Simulation summary

Q: What does B2GP-PLYP-D3(BJ)//ωB97X-D3(BJ) give for the gas-phase dissociation MoO(OH)2 → MoO(OH) + OH (remark: not checked against measurements; a ground state's spin is unsure)?
A: The energy required to break the bond at T = 0 K is 4.39 eV.

Task: estimate the RPBE on r2SCAN geometries result for the Ti_{Re} defect in Re (space group P63/mmc) (remark: not checked against measurements).
Answer: solution energy of Ti relative to bulk Ti 0.26 eV

Q: What does HSE06 on r2SCAN geometries give for an O atom (bonded to 1 In and 2 Ga; 3.92 Å from the defect) at an O vacancy holding one H (charge +1; as H on metal; the missing O was bonded to 1 Ga and 3 Zn; nearest metals Ga at 1.7 Å, Zn at 2.1 Å, Zn at 2.1 Å, Zn at 2.3 Å and Ga at 3.0 Å) in non-crystalline In–Ga–Zn oxide with [In]:[Ga]:[Zn] = 1:3:2 (remark: such values missed their lab check; a learned potential made the glass)?
A: The nuclear quadrupole coupling constant C_Q of ¹⁷O is 5.81 MHz.

Task: estimate the harmonic transition-state theory on RPBE//rev-vdW-DF2 result for the reaction RuCp(CO)* → Ru(CO)* + (Cp)* on Ru(0001) (remark: close to its periodic image, so may depend on the cell's size; DFT didn't follow the whole path).
Answer: log10 of the forward rate coefficient in s⁻¹ at 200 °C -1.8, log10 of the forward rate coefficient in s⁻¹ at 300 °C 0.7, log10 of the forward rate coefficient in s⁻¹ at 400 °C 2.4 and log10 of the reverse rate constant in s⁻¹ at 300 °C, per site at unit coverages 4.7

Q: What does r2SCAN ΔSCF on r2SCAN+rVV10 geometries give for a C atom (bonded to H, N and C, and to Si of the surface; one of 2 alike) of intact adsorbed pyrrole on clean Si(100)-p(2×2) with buckled dimers (areal coverage of 0.85 per square nanometer) (remark: not checked against measurements)?
A: The core-level C 1s binding-energy shift (relative to C bonded to H, N and C in gaseous pyrrole) is -0.93 eV, the initial-state part of the C 1s shift (relative to C bonded to H, N and C in gaseous pyrrole) is 1.48 eV and the final-state (screening) part of the C 1s shift (relative to C bonded to H, N and C in gaseous pyrrole) is -2.41 eV.

Task: estimate the hybrid DFT (HSE06) result for a vacancy of Hf in HfSiO4 (space group I41/amd) (charge +2, spin 1, about C2 symmetry, nucleus: Si with 4 O at 1.57 to 1.72 Å, 3.37 Å from the atom with the most spin, mean of 2 alike) (remark: the state is in doubt).
Answer: net spin within the atom's Voronoi cell 0.000 electrons

Q: What does hybrid DFT (HSE06) give for the Rh_{i} defect in α-Al2O3 (space group R-3c) (spin magnetic moments of 0 and 1 μB in charge states +3 and +2, respectively, metastable in charge state +3) (remark: from an extrapolated curve; such barriers missed their lab check, and real ones can be far lower)?
A: The classical electron capture barrier at charge +3 from the configuration coordinate diagram is 1.87 eV.

Task: estimate the RPBE//rev-vdW-DF2 result for Al(N(CH3)2)Cl2 adsorbed on Al-terminated θ-CuAl2(001) (remark: the same calculation in rev-vdW-DF2 missed its lab check).
Answer: surface binding energy of the adsorbate, Eb (negative if bound) -1.18 eV and reaction energy of formation from solid aluminum and the gases CH4, NH3, HCl and H2 -1.16 eV

Task: estimate the rev-vdW-DF2//r2SCAN+rVV10 result for the reaction toluidine → C7H8N* + H* (by N-H scission; toluidine = p-toluidine) on W (110), bare (in-plane cell area 1.13 nm²) (remark: not checked against measurements).
Answer: E(adsorbed products) − E(separated reactants), with the surface annealed -3.51 eV

Task: estimate the r2SCAN+rVV10 result for a two-layer vdW heterostructure stacked AbA BcB with MoSe2 beneath MoSSe (S-Mo-Se from the bottom) (atomic planes listed from the bottom, A/B/C for anions, layers strained to share one in-plane unit cell) (remark: not checked against measurements).
Answer: computed band-gap energy 0.84 eV

Task: estimate the HSE06 (partly with r2SCAN force constants) + T-matrix and Boltzmann transport result for the H_{N} defect in w-AlN (q = +2, w/o free-carrier scattering, directional avg.) (remark: the same calculation in r2SCAN missed its lab check on dopants that give free carriers; the defect's scattering is probably a little low).
Answer: concentration of defects at which the phonon thermal conductivity at room temperature falls by 10% 5.5e+18 cm^-3 and concentration of defects at which the phonon thermal conductivity at room temperature falls by 50% 8.7e+19 cm^-3

Task: estimate the transition-state theory on ωB97M-V//r2SCAN+rVV10 result for the reaction [C4H9S]* + Hf(MeCp)2Me(OMe) → Me* + [C4H9S]Hf(MeCp)2(OMe) (Hf(MeCp)2Me(OMe) = methoxo(methyl)bis(methylcyclopentadienyl)hafnium) at a full inhibitor layer of butanethiol (bound by BuSH + OH* → C4H9S* + H2O; 3.3 per nm²) on a-HfO2 with a surface OH coverage of 6.7 per nm² (1.19 nm² slab cell, gas phase at 10 Pa) (remark: not checked against measurements; one patch of a glass that a learned potential made; with estimated vibrations).
Answer: Arrhenius activation energy referenced to the adsorbed state at 250 °C 1.59 eV, log10 of the surface reaction rate constant relative to the adsorbed state, k in s⁻¹, T = 250 °C -4.8, common logarithm of the rate coefficient for the reverse process (per second) at 250 °C 8.9 and log10 of the reactive sticking coefficient at 250 °C -12.6

Task: estimate the rev-vdW-DF2 result for Al/Co-terminated CoAl(110) with one outermost Al atom replaced by Ru (remark: this method missed its lab check on pure metals; magnetic, but relaxed without spin).
Answer: Ru_Al defect formation energy with chemical potentials from solid Ru and solid Al 2.16 eV

Task: estimate the PBEsol ΔSCF on r2SCAN+rVV10 geometries result for a surface O atom (bonded to 3 Ti; 0.1 Å below the adsorbate-free surface's top heavy atom) beside reacted NH2 (turned into NH3 (with H from the slab, with no bond to the surface)) on TiN(111) covered by 2/3 ML O + 1/3 ML OH, both on the N sites that continue the bulk lattice (areal coverage of 1.08 per square nanometer) (remark: its lab check passed, but had no case like this; an idealized termination; other products may be lower).
Answer: O 1s core-level binding energy relative to EF (calibrated against one experimental peak) 530.15 eV

Task: estimate the ωB97M-V without VV10//ωB97X-D3(BJ) result for gaseous TaH (name: tantalum monohydride) (remark: not checked against measurements; a ground state's spin is unsure).
Answer: static electronic polarizability (αxx + αyy + αzz)/3 11.5 Å^3

Q: What does r2SCAN+rVV10//rev-vdW-DF2 give for *SiHF2 → *SiF2 + *H on the Ni/Si-terminated NiSi(111) facet (remark: the same calculation in rev-vdW-DF2 missed its lab check)?
A: The intrinsic activation energy of the surface step, from the adsorbed reactant is 0.26 eV.

Q: What does DFT (LDA) give for polar orthorhombic (Pca21) HfO2 with La on 6.25% of the cation sites and Nb on 6.25% of the cation sites ((001) film at 0% biaxial strain, one quasi-random Hf28La2Nb2O64 cell, single domain, axis 1 the long one and 3 along the polarization as counted from fluorite) (remark: not checked against measurements)?
A: The substrate-clamped piezoelectric constant d33,f in the out-of-plane direction is -4.46 pm/V.

Task: estimate the ωB97M-V//ωB97X-D3(BJ) result for the protonolysis reaction MoO2I2(g) + CH3OH(g) → MoO2(CH3O)I(g) + HI(g) (remark: this method missed its lab check on activation energies).
Answer: activation enthalpy at 298 K relative to the separated reactants on the singlet surface 39.1 kJ/mol

Task: estimate the r2SCAN ΔSCF on r2SCAN+rVV10 geometries result for a surface Ga atom (bonded to 4 O; 1.7 Å below the adsorbate-free surface's top heavy atom; one of 2 alike) beside the adsorbed product of the step O-H* + O-Mg(C5H5)* → (O)2Mg* + CpH (earlier: MgCp2 binds at O-H and loses Cp as CpH) on amorphous InGaZnO4 surface at a coverage of 6.9 OH per nm² (areal coverage of 0.86 per square nanometer) (remark: its lab check passed, but had no case like this; one small patch, and a learned potential made the glass; the surface is metastable, as it has a lower form; the product may have lower forms).
Answer: binding energy offset of the gallium 2p3/2 photoemission peak from the substrate's own peak -0.13 eV, initial-state contribution to the Ga 2p3/2 core-level shift relative to the substrate peak -0.40 eV and final-state contribution to the Ga 2p3/2 core-level shift relative to the substrate peak 0.27 eV

Q: What does DFT (r2SCAN) give for an O vacancy with added 2 H near the interface of amorphous Al2O3 on amorphous InGaZn4O7 (1.9 Å into the amorphous Al2O3 from interface 1) (remark: one site in one model; one charge is only metastable; the same calculation in HSE06 missed its lab check)?
A: The E(+2/0) − EV, with EV of amorphous InGaZn4O7 is 2.38 eV.

Task: estimate the r2SCAN+rVV10 result for polar orthorhombic (Pca21) Hf0.75Zr0.25O2 with Al on 12.5% of the cation sites and compensating vacancies on 3.12% of the O sites (stress-free, one quasi-random Hf21Zr7Al4O62 cell).
Answer: Al effective coordination number 5.0, mean Al bond length 1.886 Å, Hf effective coordination number 6.2, mean Hf bond length 2.108 Å, Zr effective coordination number 6.5 and mean Zr bond length 2.140 Å

Task: estimate the scalar-relativistic r2SCAN result for a single gas-phase pair of neutral Fe atoms (lowest-energy electronic solution found).
Answer: energy of the HOMO with the atoms 0.6 Å apart -4.61 eV, energy of the HOMO with the atoms 0.7 Å apart -4.32 eV, energy of the HOMO with the atoms 0.8 Å apart -4.45 eV, energy of the HOMO with the atoms 0.9 Å apart -3.57 eV, energy of the HOMO with the atoms 1 Å apart -3.63 eV and energy of the HOMO with the atoms 1.1 Å apart -3.71 eV

Task: estimate the DFT (r2SCAN) result for a Zn atom (bonded to 5 O at 1.92 to 2.11 Å) in amorphous In-Zn mixed oxide with a molar In-to-Zn ratio of 2:1 (pristine, quenched model 1) (remark: such values missed their lab check; a learned potential made the glass).
Answer: ⁶⁷Zn quadrupole coupling C_Q (eQV_zz/h) -5.5 MHz and ηQ 0.40

Q: What does DFT (r2SCAN) give for bismuth-doped Si3Ge (P-4m2) containing 2.5×10²⁰ cm⁻³ of substitutional Bi_Ge (2.08% of that sublattice) (ordered alloy, periodically repeated neutral dopants, lattice constants fixed at the undoped r2SCAN values, no SOC) (remark: not checked against measurements)?
A: The εF − εc for rigid undoped-host bands at matched electron concentration is 0.253 eV and the g(EF) of the undoped host in the rigid-band model at equal electron concentration is 2.5e+21 per eV per cm³.

Q: What does rev-vdW-DF2 give for the SiFCH3 adsorbate on the Si termination of hexagonal MoSi2(10-11)?
A: The shortest Si-Si bond length at the adsorbate/surface interface is 2.47 Å, the shortest adsorbate-to-substrate Si–Mo bond distance is 2.48 Å, the adsorbate C–H bond length is 1.10 Å, the adsorbate C–Si bond length is 1.87 Å and the adsorbate Si–F bond length is 1.63 Å.

Q: What does B2GP-PLYP-D3(BJ)//ωB97X-D3(BJ) give for the process GeOBr(g) + e⁻ → GeO(g) + Br⁺(g) + 2e⁻ (remark: not checked against measurements)?
A: The 0 K thermochemical threshold energy is 12.32 eV.

Task: estimate the B2GP-PLYP-D3(BJ)//ωB97X-D3(BJ) result for the electron-induced heterolytic cleavage CrOCl3 → CrOCl2⁺ + Cl⁻ in the gas phase (remark: not checked against measurements; spin-contaminated).
Answer: 0 K thermochemical threshold energy 9.15 eV

Q: What does ωB97M-V//ωB97X-D3(BJ) give for the unimolecular decomposition IrH(PF3)3⁻ → PF3 + IrH(PF3)2⁻ in vacuum (remark: not checked against measurements)?
A: The ΔE of dissociation at 0 K is 2.19 eV.

Task: estimate the detailed balance with unit sticking on rev-vdW-DF2 result for SiBr2 adsorbed on Si-terminated TiSi2(111) (Strukturbericht C54) (remark: this method missed its lab check on binding energies; some starts fell apart, so it may be short-lived).
Answer: log₁₀ of the desorption rate coefficient in s⁻¹ at 200 °C -3.7, log₁₀ of the desorption rate coefficient in s⁻¹ at 300 °C -0.1 and log₁₀ of the desorption rate coefficient in s⁻¹ at 400 °C 2.3

Task: estimate the transition-state theory on r2SCAN+rVV10 result for one H2O molecule in Al2SiO5 (amorphous) (at the bottleneck of one simulation cell, within a ring of 4 Al, 2 Si and 6 O, centered 1.58 Å from the nearest atom of the unperturbed glass, shortest contact H···O 1.35 Å) (remark: not checked against measurements; a learned potential made the glass; for the intact gas, which may also react with the glass; a lower path may be missing; uncertain by an order of magnitude or more; a real film may be far more permeable).
Answer: log₁₀ gas permeability in mol·m/(m²·s·Pa), that cell, dilute limit, 200 °C -32.6, log₁₀ gas permeability in mol·m/(m²·s·Pa), that cell, dilute limit, 400 °C -27.8 and log₁₀ gas permeability in mol·m/(m²·s·Pa), that cell, dilute limit, 900 °C -22.7

Q: What does PBE0-D3(BJ)//ωB97X-D3(BJ) give for the gas-phase dissociation Ta(NtBu)(NMe2) → Ta(NMe2) + NtBu (remark: not checked against measurements)?
A: The energy required to break the bond at T = 0 K is 5.80 eV.

Q: What does scalar-relativistic LDA give for an isolated pair of neutral F and Te atoms (lowest electronic state found, classical scattering by the repulsive part of the potential, by centre-of-mass energy) (remark: not checked against measurements)?
A: The cross section for momentum transfer at an energy of 100 eV is 3.20 Å², the cross section for momentum transfer at an energy of 300 eV is 1.96 Å², the cross section for momentum transfer at an energy of 1000 eV is 0.961 Å² and the cross section for momentum transfer at an energy of 3000 eV is 0.448 Å².